{"compound": "vanadium aluminum carbide MAX phase", "system": "chromium-on-aluminum substitution (Cr_Al), x_Cr = 12.5%", "method": "r²SCAN", "DOS near E_F (about ±0.4 eV) [states/eV per atom]": 0.560, "near-E_F spin polarization [%]": -2.42, "net spin magnetic moment per cell [μ_B]": 2.023, "largest local spin magnetic moment μ_spin [μ_B]": 3.178}
{"compound": "Ni4ScLa", "space_group": "F-43m", "system": "neutral nickel-site vacancy (V_Ni), supercell of 24 atoms", "method": "DFT-LDA", "DOS near E_F (about ±0.4 eV) [states/eV per atom]": 0.758}
{"compound": "NiYbC2", "space_group": "Amm2", "method": "r²SCAN", "remark": "4f moments left out", "DOS near E_F (about ±0.4 eV) [states/eV per atom]": 0.134, "largest local spin magnetic moment μ_spin [μ_B]": 0.000}
{"compound": "Al5GaCo6", "space_group": "Cmmm", "system": "neutral cobalt-site vacancy (V_Co) (next to 6 Al and 2 Ga), supercell of 36 atoms", "method": "r2SCAN-L", "remark": "doubtful: the average over energy may be far from the value at the Fermi level itself, and can even change the other way", "DOS near E_F (about ±0.4 eV) [states/eV per atom]": 0.431}
{"compound": "Ga4Mn2MoTa5C4", "space_group": "Cm", "system": "dopants far apart", "method": "GGA-PBEsol", "DOS near E_F (about ±0.4 eV) [states/eV per atom]": 0.489, "near-E_F spin polarization [%]": -3.49, "net spin magnetic moment per cell [μ_B]": 5.835, "largest local spin magnetic moment μ_spin [μ_B]": 1.554}
{"compound": "Sn2Ge3", "space_group": "Cm", "system": "Si substituting for Sn (next to 3 Ge and 1 Sn), 1 in 12", "method": "HSE", "DOS near E_F (about ±0.4 eV) [states/eV per atom]": 0.029}
{"compound": "Sc3ZnAl3Si2", "space_group": "P-62m", "system": "Au substituting for Zn, 25% Au", "method": "HSE", "DOS near E_F (about ±0.4 eV) [states/eV per atom]": 0.373}
{"compound": "1T-tantalum disulfide", "system": "iodine-on-sulfur substitution (I_S), x_I = 25%", "method": "r2SCAN+rVV10", "DOS near E_F (about ±0.4 eV) [states/eV per atom]": 0.514}